tantalum tungsten molybdenum sulfide (TaW₂MoS₈) (space group Pmm2), -3% strain applied along the [100] axis by rev-vdW-DF2 → volume 17.8 Å³/atom